formula  space group  theory  mean hole mass [mₑ]
tetragonal AgZn<sub>2</sub>InTe<sub>4</sub>  I-42m, No. 121  r²SCAN, without spin-orbit coupling, averaged at 300 K, over all directions  0.51
Cs<sub>2</sub>AgBiCl<sub>6</sub> double perovskite  -  r²SCAN+rVV10, averaged at 300 K  0.46